formula & symmetry & case & method & remark & result \\
\hline
Hf2Ge & I4/mcm & Ir atom occupying a Hf lattice site (Ir_Hf), 1 out of 16 & LDA & - & average DOS within approximately ±0.4 eV of the Fermi level 0.528 states/eV per atom \\
Ba2FeNbO6 & P4/mmm & Ta atom occupying a Nb lattice site (Ta_Nb), 1 out of 4 & r²SCAN & not the ground state & average DOS within approximately ±0.4 eV of the Fermi level 0.137 states/eV per atom; spin polarization ratio near the Fermi energy -55.38 %; total spin magnetic moment of the cell 19.01 Bohr magnetons; highest spin magnetic moment among all atomic sites 3.929 Bohr magnetons \\